Calculated properties

SrAl₂SnSi (P3m1); r2SCAN; avg. Im ε_inter for λ from 800 to 2500 nm 4.1
Zr₆CuP₂ (P6̄2m); r2SCAN; avg. Im ε_inter for λ from 800 to 2500 nm 30
SrMgAu₁₀ (Pmmm); r2SCAN; avg. Im ε_inter for λ from 800 to 2500 nm 30
NbMoNi₆ (Pmm2); r2SCAN; avg. Im ε_inter for λ from 800 to 2500 nm 41
PtAu₆In (Amm2); r2SCAN; avg. Im ε_inter for λ from 800 to 2500 nm 36
HoPdTl (P6̄2m); r2SCAN; avg. Im ε_inter for λ from 800 to 2500 nm 30
ScTa₄Ru₅ (P4/mmm); r2SCAN; avg. Im ε_inter for λ from 800 to 2500 nm 34
Pt₃Zn (I4/mmm); r2SCAN; avg. Im ε_inter for λ from 800 to 2500 nm 62